First-principles data

1. Ca3Pd4Si4 [Immm], (114) surface: r2SCAN meta-GGA work function 3.91 eV
2. NbGe [P213], (210) surface: r2SCAN meta-GGA work function 4.41 eV
3. Pr3P2 [R-3m], (0001) surface: r²SCAN+D4 work function 3.31 eV
4. Th2Al3Si4 [Cmce], (010) surface: r2SCAN meta-GGA work function 4.14 eV
5. (231) Al1 Ba2 Ge2 surface [Immm]: r2SCAN meta-GGA work function 2.69 eV
6. (111) In2 Ru1 surface [Fddd]: r2SCAN meta-GGA work function 4.32 eV
7. (101) Mg1 Ni1 Tb1 surface [Cmcm], no spin: r2SCAN meta-GGA work function 3.57 eV
8. (010) B2 Rh1 Ru2 Y1 surface [Cmmm]: r2SCAN meta-GGA work function 3.41 eV
9. (211) Co1 Fe3 surface [P4/mmm]: RPBE work function 4.16 eV
10. (0001) Ge2 Te3 surface [R-3m]: r²SCAN+rVV10 work function 4.99 eV
11. (113) Fe8 Tc1 surface [Fmmm]: r2SCAN meta-GGA work function 4.26 eV
12. (11-21) beta-molybdenum disilicide surface [P6₂22]: r2SCAN meta-GGA work function 4.46 eV; vs measured: MoSi2 (I4/mmm): work function = 4.73 eV
13. (102) Ag1 Tb2 Zn1 surface [P4/mmm]: r²SCAN+rVV10 work function 3.50 eV
14. (311) Heusler Ni₂ZrGa surface, no spin: GGA-PBEsol work function 4.25 eV
15. (012) Ni1 W1 surface [P2₁/m], no spin: r2SCAN meta-GGA work function 4.93 eV
16. (013) Cu1 Ge1 Zr1 surface [Pnma]: r2SCAN meta-GGA work function 4.10 eV
17. (211) Bi3 In5 surface [I4/mcm]: r²SCAN+rVV10 work function 4.15 eV
18. (131) Ru3 Sc2 W1 surface [Cmmm]: r2SCAN meta-GGA work function 4.29 eV
19. (100) Ge1 Rh1 Ti1 surface [Pnma]: r2SCAN meta-GGA work function 3.33 eV
20. Ni2AuAl [P4/mmm], (111) surface, no spin: r2SCAN meta-GGA work function 5.02 eV
21. (10-12) Al3 Gd1 surface [P6₃/mmc]: r2SCAN meta-GGA work function 3.63 eV
22. Bi3AsTe2 [C2/c], (001) surface: r²SCAN+rVV10 work function 4.09 eV
23. (11-2) C3 Cr2 Er2 surface [C2/m]: r2SCAN meta-GGA work function 3.10 eV
24. (10-10) Mo3 Na1 Te3 surface [P6₃/m]: r²SCAN+rVV10 work function 3.64 eV